An S atom (in F4S, which has no bond to the surface; bonded to 4 F) of reacted SF6 (split into F4S (with no bond to the surface) and 2 × F (on Ti)) on (111) surface of TiN with a full NH overlayer where the next nitrogen layer would lie (adsorbate coverage of 1.08 per nm²) was studied in r²SCAN+rVV10 (remark: an idealized termination; other products may be lower), where its shortest S–F bond length equals 1.57 Å, its longest S–F bond length equals 1.78 Å and its vertical distance above the highest heavy atom of the adsorbate-free surface equals 3.8 Å.